Calculated properties

Calculations on migration of fluorine in the plane of the coincidence interface between Ir(111) and the Ti-terminated (111) face of TiN (surface cell ratio 16:13, misorientation 13.9°, ε1 = 0.8% and ε2 = 0.8% in TiN) with r²SCAN (remark: this method missed its lab check; an idealized interface; metastable, as the host can rebuild around the defect) yield an energy of the pair of substitutional F and a vacancy on Ir sites above the most stable state of F there of 0.70 eV.